{"compound": "Fe₂Si₇GeAs₃P₅", "space_group": "P1", "method": "HSE06 hybrid DFT", "calculated band-gap energy [eV]": 1.82}
{"compound": "Al6P2As3Sb", "space_group": "P3m1", "method": "MS0", "calculated width of the largest electronic gap close to E_F [eV]": 0.985, "calculated energy gap between occupied and unoccupied states [eV]": 0.985}
{"compound": "Na₂MoCl₅F", "space_group": "Cm", "method": "r2SCAN meta-GGA", "largest local magnetic moment (spin contribution) [Bohr magnetons]": 1.697}
{"compound": "La₂BiS", "space_group": "R-3m", "method": "DFT (PBEsol)", "stiffness matrix element C13 [GPa]": 54.73, "stiffness matrix element C33 [GPa]": 92.16, "stiffness matrix element C44 [GPa]": 56.24, "ν_VRH": 0.278, "longitudinal sound speed in the polycrystalline material [km s⁻¹]": 3.959, "transverse acoustic velocity v_T in polycrystalline form [km s⁻¹]": 2.196}
{"compound": "(10-10) Y₃PdIn₂Al₃ surface", "space_group": "P-62m", "system": "6.2 Å thick", "method": "r2SCAN meta-GGA", "surface energy per unit area [J/m^2]": 1.26}
{"compound": "SrTiSi₂O₇", "space_group": "Cmcm", "method": "DD-RSH-CAM", "calculated width of the largest electronic gap close to E_F [eV]": 8.584, "calculated energy gap between occupied and unoccupied states [eV]": 8.584}
{"compound": "A15 Nb₃Sn", "system": "Sn-site Be, 1/8 substitution", "method": "HSE06 hybrid DFT", "DOS within ~0.4 eV of E_F [states/eV per atom]": 0.880}
{"compound": "BaSr2Ca4", "space_group": "P3m1", "system": "(11-20) surface, 4.0 Å film", "method": "r2SCAN meta-GGA", "work function φ [eV]": 2.61}